Ti3Re4Si in Im-3m, #229; r²SCAN (remark: with most of the surface rearranged); mean surface energy of the equilibrium shape: 2.75 J/m²; share of the equilibrium shape on its main form of face: 53 %; flatness of the equilibrium shape: 1; elongation of the equilibrium shape: 1; sphericity of the equilibrium shape: 0.98; formation energy of a 5 nm particle: -0.106 eV per atom
Ta4P in I422, #97; r²SCAN; density: 14.41 g/cm³; energy above competing phases: 254 meV/atom; cohesive energy: 7.28 eV/atom; states at Fermi level: 0.93 per eV per atom
Mg3N6Te2 in C2/m, #12; r2SCAN+rVV10; net magnetic moment: 0.00 μB/atom
Ta2WC3 (10-12) surface in P-6m2, #187; r²SCAN; surface energy: 2.83 J/m2
PbI2 in Fd-3m, #227; r2SCAN+rVV10; shear modulus: 6 GPa; Young's modulus: 15 GPa; vs measured: PbI2 (CdI2 type, P-3m1): shear modulus 6.59 GPa (298 K, Hill average of single-crystal elastic constants, Brillouin scattering)
BiRu3O9 in R-3, #148; HSE; theoretical band gap: 1.72 eV
(CH4)(S8) in P4/n, #85; r2SCAN+rVV10; volume: 18.8 Å³/atom
Pd12Cu3Ge4 in I-43d, #220; r²SCAN; volume: 14.4 Å³/atom
MnP-type NiSi in Pnma, #62, hydrogen interstitial (H_i); r²SCAN; binding energy of one added H atom: -1.09 eV; volume that one added H atom takes up: 2.4 Å³; change of the cell's net moment with one H atom added: 0.00 μB
Li2Sc6Sb3Te6 (001) surface in C2/m, #12; r²SCAN; surface energy: 0.25 J/m2
La3Ni13B2 in P6/mmm; r²SCAN; bulk modulus: 151 GPa
WPt3 (31-2) surface in C2/m, #12; r²SCAN; surface energy: 2.22 J/m2
BaTb2O4 in Pnma; r²SCAN; bulk modulus: 124 GPa
BaSnSb2 (301) surface in I4/mcm, #140; r2SCAN+rVV10; surface energy: 0.61 J/m2
Sn9Sb6OSe2 in P31m; r²SCAN; shear modulus: 14 GPa; Young's modulus: 36 GPa
Ta7Ru16Al9 in P4/mmm, #123; r²SCAN; volume: 14.4 Å³/atom
CdSiN2 in Pna21, #33; r²SCAN; density: 5.90 g/cm³; energy above competing phases: 17 meV/atom; cohesive energy: 4.56 eV/atom
VCr2B4 in Immm, #71; r²SCAN; net magnetic moment: 0.00 μB/atom
MgAl2SiN4 in I-42m, #121; r²SCAN; bulk modulus: 202 GPa
LiFeIr3Al in Amm2, #38; r²SCAN; bulk modulus: 215 GPa
La3Th2Si3C in P63/mcm, #193; r²SCAN; volume: 26.0 Å³/atom
NaLiSn2N2 in Cm, (10-1) surface; r2SCAN+rVV10 (remark: may be polar); surface energy: 0.86 J/m2
InGa3(BO3)4 in C2/c; G0W0@r2SCAN; theoretical band gap by G0W0: 5.86 eV
ThMo6Se8 in R-3, (21-31) surface; r²SCAN (remark: perhaps lowered by a distortion); surface energy: 0.75 J/m2